## theta-aluminum(III) oxide [C2/m, No. 12], Mg replacing Al adjacent to Si replacing Al (Mg_Al–Si_Al), charge -1, spin 1/2, on the Al site with 4 O at a mean 1.77 Å and the Al site with 6 O at a mean 1.93 Å, about C1 symmetry, nucleus: Si with 4 O at 1.68 to 1.77 Å, part of the defect and with the most spin
DFT-HSE06 results
remark: this charge is never the stable one
integrated spin magnetization in the atom's Voronoi volume: 0.377 electrons
local s-channel spin population (PAW-sphere projection): 0.070 electrons
spin-up minus spin-down p occupation in the atom's PAW sphere: 0.091 electrons
atomic d spin population ρd (PAW sphere): 0.033 electrons

## the reaction NH* + O* → OH* + N* on Si-terminated CoSi2(111) precovered with 9.9 N per nm², 1.12 nm² cell
RPBE//rev-vdW-DF2 results
remark: the surface itself rearranges; the program warned about an electronic state; the layer rearranges into a higher form than its reference, and a lower one may exist; may include a further rebuilding of the surface
ETS(covered) − ETS(clean), both relative to the gas phase: -1.96 eV